{"formula": "Cs2MnSnCl6", "sg": "P4/mbm", "xc": "r2SCAN+rVV10", "minimum eigenvalue of the hole effective-mass tensor [m_0]": 0.23, "hole density-of-states effective mass [m_0]": 0.86, "energy separation to the next band at the valence band maximum [eV]": 0.01, "minimum VB1–VB2 splitting over states near the VBM [eV]": 0.00, "energy separation between the VBM and the opposite-spin valence band edge [eV]": 0.00}
{"formula": "sulvanite-type copper tantalum telluride", "xc": "a calculation of effective masses (r2SCAN on HSE06's structure, without spin-orbit coupling)", "minimum eigenvalue of the hole effective-mass tensor [m_0]": 0.62, "maximum eigenvalue of the hole effective-mass tensor [m_0]": 0.62, "hole density-of-states effective mass [m_0]": 1.40, "energy separation to the next band at the valence band maximum [eV]": 0.00, "minimum VB1–VB2 splitting over states near the VBM [eV]": 0.00}
{"formula": "Mg2ZnPN", "sg": "P4/mmm", "xc": "a calculation of effective masses (r2SCAN on HSE06's structure, without spin-orbit coupling)", "minimum eigenvalue of the hole effective-mass tensor [m_0]": 0.30, "maximum eigenvalue of the hole effective-mass tensor [m_0]": 0.62, "energy separation to the next band at the valence band maximum [eV]": 1.80, "smallest vertical gap to the next band up among states near the conduction band edge [eV]": 3.19, "minimum VB1–VB2 splitting over states near the VBM [eV]": 0.11, "energy of the lowest opposite-spin conduction state above the conduction band minimum [eV]": 0.00}
{"formula": "YCd2SbO6", "sg": "R3", "xc": "a calculation of effective masses (r2SCAN on HSE06's structure, without spin-orbit coupling)", "minimum eigenvalue of the hole effective-mass tensor [m_0]": 3.43, "maximum eigenvalue of the hole effective-mass tensor [m_0]": 6.75, "energy separation to the next band at the valence band maximum [eV]": 0.24, "smallest vertical gap to the next band up among states near the conduction band edge [eV]": 3.62, "minimum VB1–VB2 splitting over states near the VBM [eV]": 0.00}
{"formula": "Al2Se3", "sg": "Cc", "xc": "a calculation of effective masses (r2SCAN on HSE06's structure, without spin-orbit coupling)", "minimum eigenvalue of the hole effective-mass tensor [m_0]": 0.60, "maximum eigenvalue of the hole effective-mass tensor [m_0]": 5.05, "energy separation to the next band at the valence band maximum [eV]": 0.93, "smallest vertical gap to the next band up among states near the conduction band edge [eV]": 0.41, "minimum VB1–VB2 splitting over states near the VBM [eV]": 0.61}
{"formula": "2H-LiNbSe2", "sg": "P6_3/mmc", "xc": "a calculation of effective masses (r2SCAN on HSE06's structure, without spin-orbit coupling)", "minimum eigenvalue of the hole effective-mass tensor [m_0]": 0.66, "maximum eigenvalue of the hole effective-mass tensor [m_0]": 0.67, "energy separation to the next band at the valence band maximum [eV]": 0.95, "smallest vertical gap to the next band up among states near the conduction band edge [eV]": 0.52, "minimum VB1–VB2 splitting over states near the VBM [eV]": 0.56, "r2SCAN mean effective mass m* of the heavier carrier type [m_0]": 0.67}
{"formula": "LiNbO3-type zinc metagermanate", "xc": "a calculation of effective masses (r2SCAN on HSE06's structure, without spin-orbit coupling)", "minimum eigenvalue of the hole effective-mass tensor [m_0]": 2.54, "maximum eigenvalue of the hole effective-mass tensor [m_0]": 4.39, "energy separation to the next band at the valence band maximum [eV]": 0.00, "r2SCAN minimum direct CB1–CB2 splitting near the CBM [eV]": 3.60, "minimum VB1–VB2 splitting over states near the VBM [eV]": 0.00}
{"formula": "ThSeS", "sg": "P42/mmc", "xc": "a calculation of effective masses (r2SCAN on HSE06's structure, without spin-orbit coupling)", "minimum eigenvalue of the hole effective-mass tensor [m_0]": 0.30, "maximum eigenvalue of the hole effective-mass tensor [m_0]": 1.53, "energy separation to the next band at the valence band maximum [eV]": 0.15, "smallest vertical gap to the next band up among states near the conduction band edge [eV]": 0.00, "minimum VB1–VB2 splitting over states near the VBM [eV]": 0.00}
{"formula": "LaIn3O6", "sg": "R3", "xc": "a calculation of effective masses (r2SCAN on HSE06's structure, without spin-orbit coupling)", "minimum eigenvalue of the hole effective-mass tensor [m_0]": 2.46, "maximum eigenvalue of the hole effective-mass tensor [m_0]": 11.97, "energy separation to the next band at the valence band maximum [eV]": 0.25, "smallest vertical gap to the next band up among states near the conduction band edge [eV]": 3.01, "minimum VB1–VB2 splitting over states near the VBM [eV]": 0.09}
{"formula": "Mg4ScPS4", "sg": "P42/m", "xc": "a calculation of effective masses (r2SCAN on HSE06's structure, without spin-orbit coupling)", "minimum eigenvalue of the hole effective-mass tensor [m_0]": 0.19, "maximum eigenvalue of the hole effective-mass tensor [m_0]": 32.91, "energy separation to the next band at the valence band maximum [eV]": 0.33, "smallest vertical gap to the next band up among states near the conduction band edge [eV]": 0.22, "minimum VB1–VB2 splitting over states near the VBM [eV]": 0.25, "energy of the lowest opposite-spin conduction state above the conduction band minimum [eV]": 0.00}
{"formula": "BiSCl", "sg": "Pmmn", "xc": "a calculation of effective masses (r2SCAN on HSE06+D3's structure, without spin-orbit coupling)", "minimum eigenvalue of the hole effective-mass tensor [m_0]": 0.56, "maximum eigenvalue of the hole effective-mass tensor [m_0]": 1.36, "energy separation to the next band at the valence band maximum [eV]": 0.97, "smallest vertical gap to the next band up among states near the conduction band edge [eV]": 0.48, "minimum VB1–VB2 splitting over states near the VBM [eV]": 0.82}
{"formula": "Na2Al2O(BO3)2", "sg": "P-3m1", "xc": "a calculation of effective masses (r2SCAN on HSE06's structure, without spin-orbit coupling)", "minimum eigenvalue of the hole effective-mass tensor [m_0]": 1.11, "energy separation to the next band at the valence band maximum [eV]": 0.02, "smallest vertical gap to the next band up among states near the conduction band edge [eV]": 2.34, "minimum VB1–VB2 splitting over states near the VBM [eV]": 0.01}
{"formula": "Rb2Pb2O3", "sg": "R-3m", "xc": "a calculation of effective masses (r2SCAN on HSE06's structure, without spin-orbit coupling)", "minimum eigenvalue of the hole effective-mass tensor [m_0]": 0.35, "maximum eigenvalue of the hole effective-mass tensor [m_0]": 0.48, "hole density-of-states effective mass [m_0]": 0.36, "energy separation to the next band at the valence band maximum [eV]": 1.30, "minimum VB1–VB2 splitting over states near the VBM [eV]": 1.21}
{"formula": "NaCdSb", "sg": "Pnma", "xc": "a calculation of effective masses (r2SCAN on HSE06+D3's structure, without spin-orbit coupling)", "minimum eigenvalue of the hole effective-mass tensor [m_0]": 0.17, "maximum eigenvalue of the hole effective-mass tensor [m_0]": 1.52, "energy separation to the next band at the valence band maximum [eV]": 0.14, "smallest vertical gap to the next band up among states near the conduction band edge [eV]": 0.34, "minimum VB1–VB2 splitting over states near the VBM [eV]": 0.05, "r2SCAN mean effective mass m* of the heavier carrier type [m_0]": 0.36}
{"formula": "monoclinic sodium carbonate", "xc": "a calculation of effective masses (r2SCAN on HSE06's structure, without spin-orbit coupling)", "minimum eigenvalue of the hole effective-mass tensor [m_0]": 2.03, "maximum eigenvalue of the hole effective-mass tensor [m_0]": 42.6, "energy separation to the next band at the valence band maximum [eV]": 0.14, "r2SCAN minimum direct CB1–CB2 splitting near the CBM [eV]": 1.44, "minimum VB1–VB2 splitting over states near the VBM [eV]": 0.03, "energy of the lowest opposite-spin conduction state above the conduction band minimum [eV]": 0.00}
{"formula": "SrHgO2", "sg": "R-3m", "xc": "a calculation of effective masses (r2SCAN on HSE06's structure, without spin-orbit coupling)", "minimum eigenvalue of the hole effective-mass tensor [m_0]": 0.90, "maximum eigenvalue of the hole effective-mass tensor [m_0]": 2.83, "energy separation to the next band at the valence band maximum [eV]": 0.00, "smallest vertical gap to the next band up among states near the conduction band edge [eV]": 3.55, "minimum VB1–VB2 splitting over states near the VBM [eV]": 0.00}
{"formula": "HgPtS2", "sg": "P2_1/c", "xc": "a calculation of effective masses (r2SCAN on HSE06's structure, without spin-orbit coupling)", "minimum eigenvalue of the hole effective-mass tensor [m_0]": 0.69, "maximum eigenvalue of the hole effective-mass tensor [m_0]": 2.38, "energy separation to the next band at the valence band maximum [eV]": 0.48, "smallest vertical gap to the next band up among states near the conduction band edge [eV]": 0.82, "minimum VB1–VB2 splitting over states near the VBM [eV]": 0.02}
{"formula": "CuGe2N3", "sg": "Cmc2_1", "xc": "a calculation of effective masses (r2SCAN on HSE06's structure, without spin-orbit coupling)", "minimum eigenvalue of the hole effective-mass tensor [m_0]": 4.53, "maximum eigenvalue of the hole effective-mass tensor [m_0]": 12.02, "energy separation to the next band at the valence band maximum [eV]": 0.17, "r2SCAN minimum direct CB1–CB2 splitting near the CBM [eV]": 2.33, "minimum VB1–VB2 splitting over states near the VBM [eV]": 0.01}
{"formula": "La3ONSe2", "sg": "C2/m", "xc": "a calculation of effective masses (r2SCAN on HSE06's structure, without spin-orbit coupling)", "minimum eigenvalue of the hole effective-mass tensor [m_0]": 2.26, "maximum eigenvalue of the hole effective-mass tensor [m_0]": 5.90, "energy separation to the next band at the valence band maximum [eV]": 0.28, "smallest vertical gap to the next band up among states near the conduction band edge [eV]": 0.24, "minimum VB1–VB2 splitting over states near the VBM [eV]": 0.08, "energy of the lowest opposite-spin conduction state above the conduction band minimum [eV]": 0.00}
{"formula": "CaAl2O4 (monocalcium aluminate)", "sg": "P2_1/m", "xc": "a calculation of effective masses (r2SCAN on HSE06's structure, without spin-orbit coupling)", "minimum eigenvalue of the hole effective-mass tensor [m_0]": 0.56, "energy separation to the next band at the valence band maximum [eV]": 0.37, "smallest vertical gap to the next band up among states near the conduction band edge [eV]": 0.65, "minimum VB1–VB2 splitting over states near the VBM [eV]": 0.31}
{"formula": "MgCd2TeO6", "sg": "R3", "xc": "a calculation of effective masses (r2SCAN on HSE06's structure, without spin-orbit coupling)", "minimum eigenvalue of the hole effective-mass tensor [m_0]": 3.98, "maximum eigenvalue of the hole effective-mass tensor [m_0]": 6.64, "energy separation to the next band at the valence band maximum [eV]": 0.33, "smallest vertical gap to the next band up among states near the conduction band edge [eV]": 4.00, "minimum VB1–VB2 splitting over states near the VBM [eV]": 0.00}
{"formula": "YInS2", "sg": "R-3m", "xc": "r²SCAN", "minimum eigenvalue of the hole effective-mass tensor [m_0]": 0.18, "maximum eigenvalue of the hole effective-mass tensor [m_0]": 0.55, "energy separation to the next band at the valence band maximum [eV]": 1.69, "smallest vertical gap to the next band up among states near the conduction band edge [eV]": 0.05, "minimum same-k energy spacing between the topmost valence band and the next near the valence band maximum in r²SCAN [eV]": 1.59}
{"formula": "1T-SnSe2", "sg": "P-3m1", "xc": "a calculation of effective masses (r2SCAN on HSE06+D3's structure, without spin-orbit coupling)", "minimum eigenvalue of the hole effective-mass tensor [m_0]": 0.30, "maximum eigenvalue of the hole effective-mass tensor [m_0]": 1.45, "energy separation to the next band at the valence band maximum [eV]": 0.62, "smallest vertical gap to the next band up among states near the conduction band edge [eV]": 3.51, "minimum VB1–VB2 splitting over states near the VBM [eV]": 0.09, "r2SCAN mean effective mass m* of the heavier carrier type [m_0]": 0.63}
{"formula": "rhombohedral ZnIn2S4", "sg": "R3m", "xc": "r²SCAN", "minimum eigenvalue of the hole effective-mass tensor [m_0]": 0.56, "energy separation to the next band at the valence band maximum [eV]": 0.00, "smallest vertical gap to the next band up among states near the conduction band edge [eV]": 1.42, "minimum same-k energy spacing between the topmost valence band and the next near the valence band maximum in r²SCAN [eV]": 0.00}
{"formula": "GaSeBr", "sg": "Pnnm", "xc": "a calculation of effective masses (r2SCAN on HSE06+D3's structure, without spin-orbit coupling)", "minimum eigenvalue of the hole effective-mass tensor [m_0]": 0.55, "maximum eigenvalue of the hole effective-mass tensor [m_0]": 38.99, "energy separation to the next band at the valence band maximum [eV]": 0.01, "smallest vertical gap to the next band up among states near the conduction band edge [eV]": 0.44, "minimum VB1–VB2 splitting over states near the VBM [eV]": 0.00}
{"formula": "double perovskite Ba2MgTeO6", "xc": "a calculation of effective masses (r2SCAN on HSE06's structure, without spin-orbit coupling)", "minimum eigenvalue of the hole effective-mass tensor [m_0]": 2.13, "maximum eigenvalue of the hole effective-mass tensor [m_0]": 2.13, "energy separation to the next band at the valence band maximum [eV]": 0.00, "smallest vertical gap to the next band up among states near the conduction band edge [eV]": 2.61, "minimum VB1–VB2 splitting over states near the VBM [eV]": 0.00}
{"formula": "HgAl2Se4", "sg": "Fd-3m", "xc": "a calculation of effective masses (r2SCAN on HSE06's structure, without spin-orbit coupling)", "minimum eigenvalue of the hole effective-mass tensor [m_0]": 0.56, "maximum eigenvalue of the hole effective-mass tensor [m_0]": 0.56, "energy separation to the next band at the valence band maximum [eV]": 0.44, "smallest vertical gap to the next band up among states near the conduction band edge [eV]": 0.36, "minimum VB1–VB2 splitting over states near the VBM [eV]": 0.00, "r2SCAN mean effective mass m* of the heavier carrier type [m_0]": 0.56}
{"formula": "Li2Zn4O5", "sg": "I-4", "xc": "a calculation of effective masses (r2SCAN on HSE06's structure, without spin-orbit coupling)", "minimum eigenvalue of the hole effective-mass tensor [m_0]": 1.94, "maximum eigenvalue of the hole effective-mass tensor [m_0]": 2.11, "energy separation to the next band at the valence band maximum [eV]": 0.00, "smallest vertical gap to the next band up among states near the conduction band edge [eV]": 4.92, "minimum VB1–VB2 splitting over states near the VBM [eV]": 0.00}
{"formula": "Ba3Mn2Cd4Sb6", "sg": "C2/m", "xc": "r2SCAN+rVV10", "minimum eigenvalue of the hole effective-mass tensor [m_0]": 0.14, "maximum eigenvalue of the hole effective-mass tensor [m_0]": 1.00, "hole density-of-states effective mass [m_0]": 0.39, "energy separation to the next band at the valence band maximum [eV]": 0.09, "minimum VB1–VB2 splitting over states near the VBM [eV]": 0.01, "energy separation between the VBM and the opposite-spin valence band edge [eV]": 0.00}
{"formula": "ZnInPS", "sg": "Pmn2_1", "xc": "a calculation of effective masses (r2SCAN on HSE06's structure, without spin-orbit coupling)", "minimum eigenvalue of the hole effective-mass tensor [m_0]": 0.17, "maximum eigenvalue of the hole effective-mass tensor [m_0]": 2.73, "energy separation to the next band at the valence band maximum [eV]": 0.43, "smallest vertical gap to the next band up among states near the conduction band edge [eV]": 0.50, "minimum VB1–VB2 splitting over states near the VBM [eV]": 0.36, "r2SCAN mean effective mass m* of the heavier carrier type [m_0]": 0.42}
{"formula": "Na3La3Sn2Se8", "sg": "R3m", "xc": "r²SCAN", "minimum eigenvalue of the hole effective-mass tensor [m_0]": 0.21, "maximum eigenvalue of the hole effective-mass tensor [m_0]": 0.22, "hole density-of-states effective mass [m_0]": 0.20, "energy separation to the next band at the valence band maximum [eV]": 1.51, "minimum VB1–VB2 splitting over states near the VBM [eV]": 1.40, "energy separation between the VBM and the opposite-spin valence band edge [eV]": 0.00}
{"formula": "Ba2HgWO6", "sg": "I4/m", "xc": "a calculation of effective masses (r2SCAN on HSE06's structure, without spin-orbit coupling)", "minimum eigenvalue of the hole effective-mass tensor [m_0]": 0.63, "maximum eigenvalue of the hole effective-mass tensor [m_0]": 3.00, "energy separation to the next band at the valence band maximum [eV]": 0.08, "smallest vertical gap to the next band up among states near the conduction band edge [eV]": 0.92, "minimum VB1–VB2 splitting over states near the VBM [eV]": 0.02}